DFT results

According to r2SCAN, TlPbBiF₆ (space group P6̄, #174) has a density of 8.62 g/cm³, an energy above competing phases of 15 meV/atom and a cohesive energy of 3.82 eV/atom.
At the r2SCAN level, Th2N2S (space group P-3m1) shows a net moment of 0.00 μB/atom.
At the r2SCAN level, SrBr2 (space group Pnnm) shows a computed band gap of 5.24 eV.
According to r2SCAN, BaHgCdSb₂ (space group Pnma, #62) has a volume of 32.0 Å³/atom.